Calculated properties

We ran PBEsol on La2PbSnO6 (space group R-3) (keeping the La2PbTiO6 lattice) (remark: without LO-TO splitting) and found that its highest zone-center phonon frequency is 639 cm⁻¹.

When Pb7Si3 (space group R3m) is calculated with SevenNet-l3i5 (machine-learned potential) (remark: without LO-TO splitting), the highest zone-center phonon frequency is 426 cm⁻¹.